Computed values

We ran LAK on r²SCAN geometries on a Ga atom (bonded to 4 O; 3.04 Å from the defect) at an O vacancy holding two H (charge +2; as one H on metal and a hydroxyl; the missing O was bonded to 2 Ga and 1 Zn; nearest metals Ga at 1.7 Å, Ga at 1.9 Å, In at 4.0 Å, Ga at 4.0 Å and Zn at 4.2 Å) in amorphous InGaZnO4 of low density (5.24 g/cm³) (remark: such values missed their lab check; a learned potential made the glass) and found that its gallium-71 quadrupolar coupling C_Q is -31.4 MHz.